First-principles data

## YRhTe (F-43m)
OFR2 results
me*: 0.15 m_e

## BeAlSiPN2 (Cc)
r2SCAN+D3(BJ) results
me*: 0.56 m_e

## BaCdMgTe3 (Cmcm)
r2SCAN+D3(BJ)-ATM results
me*: 0.29 m_e

## Ba3S2Se (P-3m1)
GGA-PBEsol results
me*: 0.42 m_e

## CaICl (C2/m)
rVV10 results
me*: 0.86 m_e

## AlAsO4 (I41/amd)
MS0 results
me*: 0.32 m_e

## NaAlSiSe4 (I-4)
GGA-PBEsol results
me*: 0.63 m_e

## Li2NaTa3O9 (P-3m1)
GGA-PBEsol results
me*: 0.42 m_e

## Li2PbF6 (P-31m)
r2SCAN+rVV10 results
me*: 0.86 m_e

## K2RbTlI4 (P2/m)
GGA-PBEsol results
remark: doubtful
me*: 0.49 m_e

## PdTl2Cl6 (Fm-3m)
r2SCAN+SOC results
me*: 0.65 m_e

## RbHg2InSe4 (I222)
r2SCAN+rVV10 results
me*: 0.26 m_e